Computed values

| formula | space group | system | functional | remark | result | measured |
|---|---|---|---|---|---|---|
| WRu3 | Pm-3m | - | r²SCAN+SOC | - | density of states within about 0.2 eV of the Fermi energy 0.844 states/eV per atom | - |
| ordered Ge0.125Si0.875 | R3 | in the SnSi7 lattice | DFT (LDA) | - | density of states within about 0.2 eV of the Fermi energy 0.140 states/eV per atom | - |
| CaLa2YRu | P4/mmm | - | DFT-PBEsol | - | density of states within about 0.2 eV of the Fermi energy 1.083 states/eV per atom; arithmetic mean of the Voigt and Reuss shear moduli 19.59 GPa; isotropic Young's modulus in the Voigt–Reuss–Hill (VRH) scheme 51.32 GPa; elastic stiffness c11 77.87 GPa; elastic stiffness c12 27.17 GPa; elastic stiffness c13 29.14 GPa | - |
| Sn4PbGeSi2 | Cm | ε_biax = -1.5% in the (001) plane | DFT-PBEsol | - | density of states within about 0.2 eV of the Fermi energy 0.121 states/eV per atom; strain energy per atom 3.408 meV per atom; average in-plane stress (σxx + σyy)/2 (tensile > 0) -1.271 GPa | - |
| Ti2AgAl3 | R-3m | - | TM | - | density of states within about 0.2 eV of the Fermi energy 0.793 states/eV per atom; spin polarization around the Fermi energy -18.10 %; maximum spin magnetic moment on a single atom 0.391 μ_B | - |
| Ni3Co | Pm-3m | on the lattice of Ni3Sn | HISS | doubtful: the run may have ended in a false, metastable or unconverged electronic or spin state | density of states within about 0.2 eV of the Fermi energy 0.751 states/eV per atom; spin polarization around the Fermi energy -70.64 %; maximum spin magnetic moment on a single atom 2.180 μ_B | unstrained Ni3Co (Fm-3m): ordered moment 1.9 μB (for Co, neutron diffraction) |
| BaPdCuGa | R3m | ε_biax = +1.5% in the (0001) plane | DFT-PBEsol | - | density of states within about 0.2 eV of the Fermi energy 0.604 states/eV per atom; average vF 4.965 10⁵ m/s; strain energy per atom 5.169 meV per atom; average in-plane stress (σxx + σyy)/2 (tensile > 0) 2.416 GPa | - |
| Ta2NbGeSi5 | C2 | - | OFR2 | - | density of states within about 0.2 eV of the Fermi energy 0.358 states/eV per atom | - |
| La2CuSi | Fm-3m | - | optB88-vdW | - | density of states within about 0.2 eV of the Fermi energy 0.898 states/eV per atom; average vF 2.700 10⁵ m/s | - |
| MgCuZn2 | P6_3/mmc | - | DFT (LDA) | - | density of states within about 0.2 eV of the Fermi energy 0.232 states/eV per atom | - |
| MgLaCuGa2 | I-4m2 | - | DFT-PBEsol | - | density of states within about 0.2 eV of the Fermi energy 0.485 states/eV per atom; arithmetic mean of the Voigt and Reuss shear moduli 41.65 GPa; isotropic Young's modulus in the Voigt–Reuss–Hill (VRH) scheme 105.2 GPa; elastic stiffness c11 123.0 GPa; elastic stiffness c12 45.41 GPa; elastic stiffness c13 56.15 GPa | - |
| L12 FePt3 | Pm-3m | uniaxial [110] strain of +1.5% | DFT-r2SCAN | not the ground state | density of states within about 0.2 eV of the Fermi energy 0.719 states/eV per atom; average vF 4.263 10⁵ m/s; spin polarization around the Fermi energy -24.43 %; maximum spin magnetic moment on a single atom 3.579 μ_B; strain energy per atom 2.312 meV per atom; σ (uniaxial, tension positive) 3.332 GPa | unstrained FePt3 (Pm-3m): ordered moment 3.3 μB (for Fe) |
| Cr3Ge | Pm-3n | ε_biax = -3% in the (111) plane | DFT (LDA) | - | density of states within about 0.2 eV of the Fermi energy 0.734 states/eV per atom | - |
| BaZnAgGe2 | I-4m2 | - | HISS+SOC | - | density of states within about 0.2 eV of the Fermi energy 0.221 states/eV per atom | - |
| Zr2VIn | P4/mmm | - | DFT (LDA) | - | density of states within about 0.2 eV of the Fermi energy 1.149 states/eV per atom; average vF 2.622 10⁵ m/s | - |
| ZrPtGa | P6_3/mmc | - | r²SCAN+SOC | - | density of states within about 0.2 eV of the Fermi energy 0.570 states/eV per atom | - |